DFT results

MgIr4Zn2Ga intermetallic [P4/mmm]
functional: r²SCAN
theoretical bandgap energy: 0.00 eV

RhAu2Zn3 [P4/mmm]
functional: GGA-PBEsol
theoretical bandgap energy: 0.00 eV

Hf2CuSn intermetallic [P4/mmm]
functional: HSE12s
theoretical bandgap energy: 0.00 eV

yttrium zirconium nitride (YZrN2) [P4/mmm]
functional: HISS
theoretical bandgap energy: 0.00 eV

silver iridium sulfide (AgIrS2) [P-3m1]
functional: HISS
theoretical bandgap energy: 1.96 eV

RbHS [Cmcm], -1% biaxial strain in the (001) plane
functional: LDA
theoretical bandgap energy: 2.87 eV

BaSrSeSO8 [P3m1], under biaxial strain of +1% in the (10-10) plane
functional: LDA
theoretical bandgap energy: 4.08 eV

Li4CuNBrCl [Imm2]
functional: GW (G₀W₀@r2SCAN)
theoretical bandgap energy: 2.22 eV

barium lanthanum ruthenium oxide (Ba2LaRuO6) [R-3], +2% strain along the [0001] axis, no transverse cell relaxation
functional: B1WC
remark: not the ground state
theoretical bandgap energy: 1.90 eV

TiCu intermetallic [Pmmm], in the TiIr lattice
functional: HISS
theoretical bandgap energy: 0.00 eV

Sr2Mg2SiGe [P4mm], -2.25% strain along the [110] axis, no transverse cell relaxation
functional: r²SCAN
theoretical bandgap energy: 0.00 eV

Cs3RbAs4H4 [P1], at 2 GPa
functional: AM05
theoretical bandgap energy: 0.47 eV